Computed values

With r2SCAN+rVV10, we obtain for ZnHfCl6 (P-31c) a Hf quadrupolar coupling constant C_Q (absolute value) of 107 MHz, a highest NQR transition frequency for Hf of 23.0 MHz, a principal component of the electric field gradient at the chlorine site of -6.94 ×10²¹ V/m², an EFG asymmetry parameter η at the Cl site of 0.43, a Cl quadrupolar coupling constant C_Q (absolute value) of 13.7 MHz and a highest NQR transition frequency for Cl of 7.06 MHz.

With DFT (r2SCAN), we obtain for NbCoNi6 (C2/m) a Co quadrupolar coupling constant C_Q (absolute value) of 46.8 MHz and a highest NQR transition frequency for Co of 9.97 MHz.

With DFT (r2SCAN), we obtain for HfZrZn2In (Amm2) a Zr quadrupolar coupling constant C_Q (absolute value) of 33.3 MHz, a highest NQR transition frequency for Zr of 9.72 MHz, a principal component of the electric field gradient at the indium site of 10.2 ×10²¹ V/m², an EFG asymmetry parameter η at the In site of 0.79, an In quadrupolar coupling constant C_Q (absolute value) of 190 MHz and a highest NQR transition frequency for In of 29.9 MHz.

Calculations on RbMgAuSe2 (Cmme) with r2SCAN+rVV10 yield a Mg quadrupolar coupling constant C_Q (absolute value) of 6.40 MHz, a highest NQR transition frequency for Mg of 1.91 MHz, a principal component of the electric field gradient at the selenium site of 17.7 ×10²¹ V/m² and an EFG asymmetry parameter η at the Se site of 0.32.

Calculations on BaUMoO6 (C2/c) with r2SCAN+U yield a Mo quadrupolar coupling constant C_Q (absolute value) of 5.27 MHz and a highest NQR transition frequency for Mo of 1.58 MHz.

With r2SCAN+U, we obtain for SrGaUO5 (C2/c) a Ga quadrupolar coupling constant C_Q (absolute value) of 12.5 MHz and a highest NQR transition frequency for Ga of 6.41 MHz.

Calculations on Au5GeBi (P4/mmm) with DFT (r2SCAN) yield a Bi quadrupolar coupling constant C_Q (absolute value) of 120 MHz and a highest NQR transition frequency for Bi of 20.1 MHz.

Calculations on SrCa2Ga2Si2 (Immm) with DFT (r2SCAN) yield a Ca quadrupolar coupling constant C_Q (absolute value) of 0.468 MHz, a highest NQR transition frequency for Ca of 0.095 MHz, a principal component of the electric field gradient at the gallium site of 2.31 ×10²¹ V/m², an EFG asymmetry parameter η at the Ga site of 0.44, a Ga quadrupolar coupling constant C_Q (absolute value) of 9.54 MHz and a highest NQR transition frequency for Ga of 4.92 MHz.